Crystal & Space group & System & Theory & Remark & Shear stress [GPa] \\
\hline
VTiW₂O₈ & Pmmm, #47 & under +5.4% shear between [010] and [001] & GGA-PBE & doubtful & 2.863 \\
Al₅Cu₂Ag₅ & P3m1, #156 & under +3% shear between [1-100] and [11-20] & rev-vdW-DF2 & - & 0.190 \\
BST50 & I4mm, #107 & under +3% shear between [001] and [100] & SevenNet-0 (machine-learned potential) & - & 2.168 \\
Sn₄Cu₃Au & C2/m, #12 & under +3% shear between [010] and [100] & GGA-PBEsol & doubtful & 1.253 \\